Simulation summary

formula & functional & remark & energy of formation from CH$_4$(g), NH$_3$(g) and H$_2$(g) [eV] \\
\hline
CH$_2$C(CH$_2$)NH* on Si-terminated NiSi$_2$(111) & r2SCAN+rVV10//rev-vdW-DF2 & the same calculation in rev-vdW-DF2 missed its lab check & 2.36 \\